Compound; Case; Method; Remark; Result
OH-terminated α-cristobalite SiO2(101) (4.9 single silanols/nm²); "etch step (*O)Si(OH)3 + H2O(g) + H2O(g) → *OH + H2O(g) + Si(OH)4(g) (H2O breaking the last Si-O back bond, with a second H2O as the proton's relay; once the site has reacted with 2 H2O), cell area 1.63 nm²"; r2SCAN+rVV10; the saddle covers only a later part of the step; lower bound on the imaginary frequency of the first-order saddle point 618 cm^-1
2×1-reconstructed Si(100) with both atoms of each dimer terminated by one Cl apiece; reaction SiHCl3 → SiHCl2* + Cl* (opening one of the surface's Si-Si bonds), supercell area of 1.18 nm²; r2SCAN+rVV10; an unconfirmed saddle; lower bound on the saddle-point imaginary frequency 235 cm^-1
strained Si0.5Ge0.5(001)-(2×1):H, lattice-matched in plane to Si (strain −2.0%); "reaction Si2H6(g) + H* → SiH3* + SiH4(g) (exchange with a surface group; the molecule's Si atom gives one of its own H atoms to the leaving group, and takes the surface's) at a surface Si atom, surface supercell of 2.36 nm²"; r2SCAN+rVV10; one random arrangement of the alloy; minimum possible magnitude of the imaginary frequency at the saddle point 40 cm^-1